HSE06-D3(BJ)//r2SCAN+rVV10 with a ωB97M-V cluster correction run on H-terminated Si(001)-(2×1) stepped surface whose SB step edges are rebonded, reaction SiH3(g) + H* → SiH4(g) (abstraction by a radical) at a surface Si atom that is rebonded to a step, 4.73 nm² cell (remark: not checked against measurements; the surface has already gained unpaired spins) finished: E_ads before reaction (negative = bound) = -0.68 eV
HSE06-D3(BJ)//r2SCAN+rVV10 run on AlF3 in the amorphous phase, ligand transfer F* + B(CH3)3 → CH3* + BF(CH3)2, which hands CH3 to a top Al atom (originally bonded to 5 F), 1.39 nm² cell (remark: not checked against measurements; one site of one small amorphous model) finished: E_ads before reaction (negative = bound) = -0.58 eV, energy of reaction between the separated reactants and the separated products = 0.25 eV, energy of the adsorbed product state with respect to the separated reactants = -0.13 eV, product desorption energy = 0.38 eV
HSE06-D3(BJ)//r2SCAN+rVV10 run on amorphous Si3N4 with 4.3 NH2 and 4.3 NH per nm², etch step (*N)2(*NH)Si(OH) + H2O(g) → (*N)2Si(OH)2···*NH2 (H2O adding across the Si-N back bond (to *NH)), at the Si that starts bonded to O at 1.64, N at 1.71, N at 1.79 and N at 1.86 Å, 1.16 nm² cell (remark: not checked against measurements; one patch of a glass that a learned potential made; one site of one small amorphous model; the surface is metastable, as it has a lower form) finished: adsorption energy E_ads before reaction (negative = exothermic) = -0.70 eV
HSE06-D3(BJ)//r2SCAN+rVV10 with a ωB97M-V cluster correction run on H-terminated Ge(111) (one H per surface Ge atom), etch step (*Ge)GeF3 + HCl(g) → *GeH + GeClF3(g) (HCl breaking the last Ge-Ge back bond; once the site has reacted with 2 HF), 1.25 nm² cell (remark: not checked against measurements) finished: adsorption energy E_ads before reaction (negative = exothermic) = -0.31 eV
rev-vdW-DF2//r2SCAN+rVV10 run on α-cristobalite SiO2(101) with a single-silanol surface concentration of 4.9 × 10¹⁴ cm⁻², reaction O-H* + SiMe4 → O-SiMe3* + CH4 (first ligand exchange), 1.63 nm² cell (remark: not checked against measurements) finished: adsorption energy E_ads of the reactant (negative = exothermic) = -0.39 eV, net energy change from isolated reactants to isolated products = -1.48 eV, pre-desorption reaction energy E_rxn (vs. separated reactants) = -1.66 eV, desorption energy of the gas-phase product = 0.17 eV
HSE06-D3(BJ)//r2SCAN+rVV10 run on GaN(10-10) clean surface, reaction AsH3(g) → AsH2* + H* (dissociative adsorption; AsH2 goes to the Ga atom and H to the N atom) at two top atoms that face each other across a trough (bare Ga and bare N), 1.32 nm² cell (remark: not checked against measurements) finished: E_ads before reaction (negative = bound) = -1.01 eV, E_rxn (product vs. separated reactants) = -2.21 eV
rev-vdW-DF2//r2SCAN+rVV10 run on bare (110) face of InP, reaction SbH3(g) → SbH2* + H* (dissociative adsorption; SbH2 goes to the In atom and H to the P atom) at two bonded surface atoms (bare In and bare P), 1.47 nm² cell (remark: not checked against measurements) finished: adsorption energy E_ads of the reactant (negative = exothermic) = -0.58 eV, energy change on forming the product from the separated reactants = -1.11 eV
RPBE//r2SCAN+rVV10 run on amorphous AlOF, ligand transfer F* + NbCl5 → Cl* + NbFCl4, which hands Cl to a top Al atom (originally bonded to 4 F and 2 O), 1.39 nm² cell (remark: not checked against measurements; one site of one small amorphous model; the starting site has a lower form) finished: E_ads before reaction (negative = bound) = -0.36 eV, energy of reaction between the separated reactants and the separated products = 0.17 eV, energy of the adsorbed product state with respect to the separated reactants = 1.13 eV, product desorption energy = -0.96 eV
HSE06-D3(BJ)//r2SCAN+rVV10 run on monoclinic HfO2(-111) with a hydroxylated surface: terminal OH 2.3 nm⁻², bridging OH 2.3 nm⁻², H2O 2.3 nm⁻², reaction O-H* + SiH3(NiPr2) → O-SiH3* + HNiPr2 (first ligand exchange), 1.31 nm² cell (remark: not checked against measurements) finished: E_ads before reaction (negative = bound) = -0.86 eV, E(separated products) − E(separated reactants) = -0.45 eV, reaction energy for the lowest-energy site found, between separated reactants and separated products = -1.04 eV
r2SCAN+rVV10 run on adsorbate-free W(110), reaction MoO2Cl2 → MoOCl2* + O* (dissociative adsorption), 1.13 nm² cell (remark: not checked against measurements) finished: E_ads before reaction (negative = bound) = -5.16 eV
rev-vdW-DF2//r2SCAN+rVV10 run on adsorbate-free Au(111), etch step CF4(g) → CF3 (on 1 Au) + F (on 3 Au) (CF4 breaking its C-F bond), 1.16 nm² cell (remark: not checked against measurements) finished: E_ads before reaction (negative = bound) = -0.13 eV, product energy with respect to the separated reactants = 1.32 eV